* Bi(TeO₃)I (P2₁/c, monoclinic): G₀W₀@r2SCAN theoretical band gap by G0W0 3.95 eV
* Cs₂GeAs₂ (Ibam, orthorhombic): G₀W₀@r2SCAN theoretical band gap by G0W0 1.98 eV
* InSiAsO₆ (P312, trigonal): G₀W₀@r2SCAN theoretical band gap by G0W0 5.49 eV
* K2CaSnO4 (Pbcm): G₀W₀@r2SCAN theoretical band gap by G0W0 5.19 eV
* Li₆PbZnGa₄F₂₄ (P312, trigonal): G₀W₀@r2SCAN theoretical band gap by G0W0 7.87 eV
* Ga3O4F (C2/m): G₀W₀@r2SCAN theoretical band gap by G0W0 4.82 eV
* Ba₂BeS₂F₂ (Ibam, orthorhombic): G₀W₀@r2SCAN theoretical band gap by G0W0 5.56 eV
* InNbF₈ (P1, triclinic): G₀W₀@r2SCAN theoretical band gap by G0W0 8.57 eV
* CaY₄Si₃O₁₃ (P3̄, trigonal): G₀W₀@r2SCAN theoretical band gap by G0W0 7.33 eV
* LiTlO₂ (I4₁/amd, tetragonal), against: TiO2: G₀W₀@r2SCAN theoretical band gap by G0W0 1.33 eV
* Cd₇P₂O₄S₆F₄ (P4̄, tetragonal): G₀W₀@r2SCAN theoretical band gap by G0W0 2.78 eV
* Bi₆MoO₉Cl₆ (P2₁/m, monoclinic): G₀W₀@r2SCAN theoretical band gap by G0W0 2.23 eV
* SnMoO4F2 (P-1): G₀W₀@r2SCAN theoretical band gap by G0W0 5.82 eV
* CsGa(SO₄)₂ (P3̄, trigonal): G₀W₀@r2SCAN theoretical band gap by G0W0 8.81 eV
* La₂O₂(CN₂) (P3̄m1, trigonal): G₀W₀@r2SCAN theoretical band gap by G0W0 5.71 eV
* Ho₂(SeO₃)₃ (P6₃/m, hexagonal): G₀W₀@r2SCAN (remark: 4f levels left out) theoretical band gap by G0W0 7.64 eV
* BaSr(O₂)₂ (C2/m, monoclinic): G₀W₀@r2SCAN theoretical band gap by G0W0 5.20 eV
* InGa₃(BO₃)₄ (C2/c, monoclinic): G₀W₀@r2SCAN theoretical band gap by G0W0 5.86 eV
* NaAlTe₂ (I4̄2d, tetragonal), against: water: G₀W₀@r2SCAN theoretical band gap by G0W0 3.77 eV
* GaN (P4/nmm): G₀W₀@r2SCAN theoretical band gap by G0W0 2.24 eV [experiment: GaN (2H, P63mc): band gap 3.4 eV]
* TiP₂O₇ (P2₁/c, monoclinic): G₀W₀@r2SCAN theoretical band gap by G0W0 5.77 eV
* hexagonal La₂O₂S (P3̄m1, trigonal): G₀W₀@r2SCAN theoretical band gap by G0W0 4.70 eV
* Ca₃SiO₅ (P4/ncc, tetragonal): G₀W₀@r2SCAN theoretical band gap by G0W0 6.69 eV
* HoAlTeO₆ (P312, trigonal): G₀W₀@r2SCAN (remark: 4f levels left out) theoretical band gap by G0W0 6.47 eV
* Ba₆BiSc(BO₃)₆ (R3̄, rhombohedral): G₀W₀@r2SCAN theoretical band gap by G0W0 6.41 eV
* HgF₂·H₂O (Pnma, orthorhombic): G₀W₀@r2SCAN theoretical band gap by G0W0 4.65 eV
* ScGeH₃CO₃ (R3̄, rhombohedral): G₀W₀@r2SCAN theoretical band gap by G0W0 7.03 eV
* AlGeH₃CO₃ (R3̄, rhombohedral): G₀W₀@r2SCAN theoretical band gap by G0W0 7.61 eV
* BiGaS₃ (P3̄m1, trigonal): G₀W₀@r2SCAN theoretical band gap by G0W0 1.20 eV
* Ga₂AlS₄ (R3̄m, rhombohedral): G₀W₀@r2SCAN theoretical band gap by G0W0 3.06 eV
* Ba₃W₂O₉ (R3̄c, rhombohedral): G₀W₀@r2SCAN theoretical band gap by G0W0 5.64 eV
* LiAgF4 (Cmc21): G₀W₀@r2SCAN theoretical band gap by G0W0 4.77 eV